DFT results

r2SCAN+rVV10 run on LiCoSO4F in P-1, neutral Li monovacancy, 32-atom simulation cell, with respect to the elemental phases (remark: doubtful: it includes the strain energy of another functional's geometry) finished: energy of formation = 4.13 eV
HSEsol run on Ti2Ag in I4/mmm, Ti-site Zn, 1 of 18 replaced finished: mean density of states in a window of roughly ±0.4 eV centred on EF = 0.417 states/eV per atom
HSEsol run on Hf6AlInP2 in Amm2 finished: volume per atom = 19.8 Å³ per atom
HSE run on La4Ti3O12 in R-3, Ti-site Sc (site 2 of 2), 1 of 6 replaced (remark: doubtful: it includes the strain energy of another functional's geometry) finished: substitution energy = 2.72 eV
r²SCAN run on Cd2OS in Cmc21, neutral Cd monovacancy (4-fold site), 32-atom simulation cell (remark: doubtful: a label or description may not fit the structure that was computed) finished: average nearest-neighbor outward relaxation at the defect site = 0.267 angstrom
r²SCAN run on γ-MoC in P-6m2, Mo-site Lu, 1 of 18 replaced finished: cell parameter a = 2.932 angstrom, cell length c = 2.828 angstrom, average distance from the dopant site to its 6 nearest neighbors = 2.318 angstrom, atomic volume change ΔΩ/Ω0 = 1.853 %
PET-OMat-S (machine-learned potential) run on TiNbCoSi2 in C2/m finished: ΔEf = -0.75 eV per atom
vdW-DF-cx run on Cd2SnO4(110) surface in Pbam, 9.7 Å slab finished: IP = 5.23 eV